Computed values

## indium gallium zinc oxide (P2/m), Zn-site Li, Ga and Zn ordered in rows, charge +1, spin 1, about C1 symmetry, nucleus: In with 6 O at 2.15 to 2.26 Å, 3.09 Å from the atom with the most spin
HSE06 hybrid DFT results
remark: the isotropic part lacks core polarization
smallest-magnitude principal component of the indium-115 hyperfine interaction: -18.5 MHz
indium-115 hyperfine tensor eigenvalue with the second-largest absolute value: -19.0 MHz
A(¹¹⁵In) principal value (largest in magnitude): -19.9 MHz

## c-diindium trioxide, In-site Mn, charge +1, spin 3/2, on the In site with 6 O at a mean 2.18 Å, about S6 symmetry, nucleus: In with 6 O at 2.11 to 2.22 Å, 3.82 Å from the atom with the most spin, mean of 6 alike
HSE06 hybrid DFT results
remark: the isotropic part lacks core polarization
smallest-magnitude principal component of the indium-115 hyperfine interaction: 11.7 MHz
indium-115 hyperfine tensor eigenvalue with the second-largest absolute value: 11.9 MHz
A(¹¹⁵In) principal value (largest in magnitude): 13.1 MHz